Calculated properties

CsRb3Na2As2 [P3m1] / GGA-PBEsol (remark: doubtful: the gap is so narrow that the bands may be inverted) / effective mass of electrons 0.10 m0
BiMoN3 [C2/c] / DFT-LDA (remark: doubtful) / effective mass of electrons 0.44 m0
In5GaAl2As8 [No. 38] / HSE06 hybrid DFT / effective mass of electrons 0.06 m0
Fr3Cu3Sb2 [R-3m] / N12 (remark: doubtful) / effective mass of electrons 0.20 m0